formula; space group; method; formation energy [eV/atom]; experimental value
orthorhombic potassium orthovanadate; Pmn21; DFT (r2SCAN); -2.33; -
orthorhombic Pb2IO3F3; Aem2; r²SCAN+rVV10; -1.58; -
ZrBr; P21/m; DFT (PBE); -0.82; -
cubic NbTlF3; Pm-3m; DFT (r2SCAN); -2.17; -
monoclinic Na2Cs4Se3; C2/m; DFT (PBE); -1.06; -
orthorhombic CuAgK2O4; Pmmm; r²SCAN+rVV10; -0.99; -
orthorhombic potassium perchlorate; Cmcm; DFT (r2SCAN); -0.72; KClO4 (Pnma): formation enthalpy = -433.46 kJ/mol (298 K)
Co5Pd; P-62m; DFT (r2SCAN); 0.06; -
monoclinic SnNiSr8; C2; DFT (r2SCAN); -0.07; -
tetragonal In3AuSb2Te2; P-4m2; r²SCAN+rVV10; -0.22; -
tetragonal Co4ZnO5; I-4; r²SCAN+U; -1.32; -
orthorhombic PdBa2F6; Cmce; DFT (r2SCAN); -3.28; -
monoclinic TiLi2S3; C2/m; DFT (PBE); -1.36; -
BaSrSnS4; Ama2; r²SCAN+rVV10; -1.66; -
triclinic CuTaB2O6; P-1; hybrid DFT (HSE06); -2.30; -
cubic AlGaAu; F-43m; DFT (r2SCAN); -0.35; -
monoclinic MnCa2TeO6; P21/c; r²SCAN+U; -2.42; -
monoclinic Ni3Na2O6; C2/m; DFT (r2SCAN); -1.32; -
tetragonal Ru2NdP2; I4/mmm; DFT (r2SCAN); -1.12; -
BaHg2Bi2; P-3m1; DFT (r2SCAN); -0.40; -
CsAg2Bi; I41/amd; DFT (PBEsol); 0.03; -
cubic ReHgLiO4; F-43m; DFT (r2SCAN); -1.65; -
rhombohedral FeLuO3; R3c; DFT (r2SCAN); -2.74; -
orthorhombic MoTlCl4; Cmcm; r²SCAN+U+rVV10; -1.19; -